low-density a-InGaZnO4 (ρ = 5.53 g/cm³), O atom (bonded to 1 Ga and 3 Zn; 3.05 Å from the defect) at an O vacancy holding two H (charge +2; as one H on metal and a hydroxyl; the missing O was bonded to 1 In, 1 Ga and 1 Zn; nearest metals Zn at 1.9 Å, In at 2.1 Å, Ga at 2.7 Å, Zn at 3.4 Å and Zn at 3.4 Å)
functional: HSE06 on r2SCAN geometries
remark: such values missed their lab check; a learned potential made the glass
oxygen-17 quadrupolar coupling C_Q: -2.70 MHz